Calculated properties

Hf2ZrSr3O9 in #123, under biaxial strain of -3% in the (001) plane by r2SCAN meta-GGA => calculated energy gap 4.2 eV